DFT (PBEsol) predicts that KLiSe (potassium lithium selenide) (space group P4/nmm) (+1.5% biaxial strain in the (110) plane) has an out-of-plane strain ε_⊥ for the (110) orientation of -0.719 %. DFT (PBEsol) predicts that Ta2Si (tantalum silicide) (space group I4/mcm) (+2% biaxial strain in the (110) plane) has an out-of-plane strain ε_⊥ for the (110) orientation of -1.392 %.